DFT results

formula, case, functional, Wiberg bond order from Ga to the ligand's phenolic O, Wiberg bond order from Ga to the ligand's phenolic OH, lowest Ga–OH2 Wiberg bond index, max. WBI(Ga–OH2)
aqueous [Ga(C6H5O2)(H2O)4]²⁺, "octahedral, singlet, ligand bound by 1 phenolic O and 1 phenolic OH, protonated at coordinated phenolic O; ligand, in any protonation state: catecholate", ωB97M-V/SMD//B3LYP-D4 with no outer waters, 0.57, 0.33, 0.38, 0.40